Calculated properties

C at the (310)[001] Σ5 STGB of bcc Mo, interstitial, 3.19 solute atoms per nm²
functional: LAK + Landauer transport
remark: the same calculation in r2SCAN missed its lab check on pure metals' clean boundaries; the solute changed the boundary's structure
additional specific resistance due to the solute: 0.372 fΩ m²
area-normalized resistance: 1.07 fΩ m²
electron reflection coefficient R (mean): 56.0 %
Landauer G/A: 0.5211 ×10¹⁵ S/m²

Cl segregated at the fcc Cu Σ5 (210)[001] symmetric tilt GB, substituting for Cu, 7.0 solute atoms per nm²
functional: LAK + Landauer transport
remark: the same calculation in r2SCAN missed its lab check on pure metals' clean boundaries; the solute changed the boundary's structure; the solute may have parted the grains; may not be converged
additional specific resistance due to the solute: 5.75 fΩ m²
area-normalized resistance: 5.89 fΩ m²
electron reflection coefficient R (mean): 87.2 %
Landauer G/A: 0.1480 ×10¹⁵ S/m²

Si substituting for Al at the Σ3 (112)[1-10] symmetric tilt grain boundary in CsCl-type NiAl, 2.49 solute atoms per nm²
functional: r²SCAN + Landauer transport
remark: this method missed its lab check on pure metals' clean boundaries; may not be converged
additional specific resistance due to the solute: 0.041 fΩ m²
area-normalized resistance: 0.332 fΩ m²
electron reflection coefficient R (mean): 25.8 %
Landauer G/A: 0.7772 ×10¹⁵ S/m²

O at the asymmetric 31° grain boundary (-5 -3 4)/(-3 2 1) in θ-CuAl2, lowest arrangement found, 1.81 solute atoms per nm²
functional: PBEsol + Landauer transport
remark: the same calculation in r2SCAN missed its lab check on pure metals' clean boundaries
additional specific resistance due to the solute: 0.126 fΩ m²
area-normalized resistance: 1.06 fΩ m²
mean electron reflectance with the (-5 -3 4) grain as the incident side: 51.7 %
mean electron reflectance with the (-3 2 1) grain as the incident side: 50.1 %
Landauer G/A: 0.4811 ×10¹⁵ S/m²

Si at the Σ11 [1-10] symmetric tilt grain boundary with (113) boundary plane in fcc Ir, substituting for Ir, 1.17 solute atoms per nm²
functional: PBEsol + Landauer transport
remark: the same calculation in r2SCAN missed its lab check on pure metals' clean boundaries; may not be converged
additional specific resistance due to the solute: 0.074 fΩ m²
area-normalized resistance: 0.352 fΩ m²
electron reflection coefficient R (mean): 41.9 %
Landauer G/A: 1.191 ×10¹⁵ S/m²

phosphorus on the Sc sublattice at the Σ5 (310)[001] symmetric tilt grain boundary in L1₂-ordered Al₃Sc, 1.89 solute atoms per nm²
functional: LAK + Landauer transport
remark: the same calculation in r2SCAN missed its lab check on pure metals' clean boundaries; may not be converged
additional specific resistance due to the solute: 0.46 fΩ m²
area-normalized resistance: 2.27 fΩ m²
electron reflection coefficient R (mean): 56.7 %
Landauer G/A: 0.2500 ×10¹⁵ S/m²

Al at the (11-23)[1-100] symmetric tilt grain boundary in hcp Ru, substituting for Ru, 3.63 solute atoms per nm²
functional: LAK + Landauer transport
remark: the same calculation in r2SCAN missed its lab check on pure metals' clean boundaries; may not be converged
additional specific resistance due to the solute: 0.023 fΩ m²
area-normalized resistance: 0.680 fΩ m²
electron reflection coefficient R (mean): 54.3 %
Landauer G/A: 0.7986 ×10¹⁵ S/m²

substitutional Cl (Si site) at the (101) twin boundary of NiSi in the MnP structure, 0.99 solute atoms per nm²
functional: LAK + Landauer transport
remark: the same calculation in r2SCAN missed its lab check on pure metals' clean boundaries; a lower structure may exist; may not be converged
additional specific resistance due to the solute: 0.48 fΩ m²
area-normalized resistance: 2.23 fΩ m²
electron reflection coefficient R (mean): 58.0 %
Landauer G/A: 0.2597 ×10¹⁵ S/m²